Formula; Case; Method; Remark; Result
clean (100) surface of TiN; "reaction RuO4 → RuO4* (between the inhibitors) at a full inhibitor layer of acetylacetone (enol) (bound by Hacac → C5H7O2* + ½ H2; 3.4 per nm²), 1.78 nm² supercell, gas pressure 10 Pa"; transition-state theory on rev-vdW-DF2//r2SCAN+rVV10; "not checked against measurements; each molecule is taken to wait as the bound ion; from a constrained structure, not a true saddle; other bonds change too; the top may be a constrained point on the way into the layer; with estimated vibrations"; log10 k_r (reverse reaction, k_r in s⁻¹) at 250 °C -8.2
clean W(110) surface; "reaction Hf(MeCp)2Me(OMe) → C14H19HfO* + H* (by C-H scission; Hf(MeCp)2Me(OMe) = methoxo(methyl)bis(methylcyclopentadienyl)hafnium) at a full inhibitor layer of trimethoxy(propyl)silane (bound by Si(nPr)(OMe)3 → SiC5H13O2* + CH2O* + ½ H2; 2.0 per nm²), 1.48 nm² supercell, gas pressure 10 Pa"; transition-state theory on optB88-vdW//r2SCAN+rVV10; "not checked against measurements; a product has no bond to the surface, and might desorb; the reference layer relaxed to a lower form; with estimated vibrations"; log10 k_r (reverse reaction, k_r in s⁻¹) at 250 °C 4.5
clean Ru(0001) surface; "reaction C2H5O* + H2O → EtOH + OH* at a full inhibitor layer of ethanol (bound by EtOH → C2H5O* + ½ H2; 5.7 per nm²), 1.57 nm² supercell, gas pressure 10 Pa"; transition-state theory on rev-vdW-DF2//r2SCAN+rVV10; "r2SCAN+rVV10 missed its lab check on layers' densities and losses; a barrierless path may exist"; "log10 k_r (reverse reaction, k_r in s⁻¹) at 250 °C 13.0; log10 of the reaction probability at 250 °C -2.4"
amorphous SiO2 surface bearing 4.1 OH groups per nm²; reaction O-H* + HfI4 → O-HfI3* + HI, 1.45 nm² supercell, gas pressure 10 Pa; transition-state theory on ωB97M-V//r2SCAN+rVV10; "r2SCAN+rVV10 missed its lab check on sticking probabilities; one patch of a glass that a learned potential made; the slab has a lower form"; "log10 k_r (reverse reaction, k_r in s⁻¹) at 250 °C 10.0; log10 of the reaction probability at 250 °C 0.0"